Computed values

## LaZnSi in I-4m2, (100) surface, 4.2 Å film
LDA results
ionization energy: 3.0 eV

## YB6 in Pm-3m
r2SCAN+rVV10 results
density of states within about 0.4 eV of the Fermi level: 0.120 states/eV per atom

## AgCrP2S6 in P2/c
r2SCAN+rVV10 results
remark: not the ground state; doubtful
hole mass (harmonic mean over directions): 1.984 m_e

## NbSe2IBr in P-1, freestanding sheet, 1 layer thick
r2SCAN+D3(BJ) results
mean distance to the nearest neighbour: 2.585 Å
height between the outermost atoms: 4.366 Å
lattice constant a: 6.777 Å
lattice constant b: 6.947 Å